Computed values

Mn replacing Sc at the coincidence interface between Al3Sc(111) and Ti(0001), most stable site, one solute atom per 0.87 nm², matched at 1:4 surface cells, rotated by 0°, Ti strained by -1.6% and -1.6% | r2SCAN (remark: an idealized interface, with no sites tried inside the Ti) | shortest Mn–Al interatomic distance involving the solute: 2.74 Å | shortest Mn–Ti interatomic distance involving the solute: 2.98 Å | m_Hirshfeld of the Mn solute: 3.46 μ_B | volume of the Voronoi polyhedron around the Mn solute: 16.2 Å3
Mn substituting for Al at the coincidence interface of Al3Sc(111) with Ta-terminated WC-type TaN(0001), most stable site, one solute atom per 0.87 nm², matched at 1:4 surface cells, rotated by 0°, TaN strained by -1.6% and -1.6% | r2SCAN (remark: an idealized interface, with no sites tried inside the TaN) | shortest Mn–Al interatomic distance involving the solute: 2.80 Å | shortest Mn–Sc interatomic distance involving the solute: 2.87 Å | m_Hirshfeld of the Mn solute: 3.85 μ_B | volume of the Voronoi polyhedron around the Mn solute: 17.1 Å3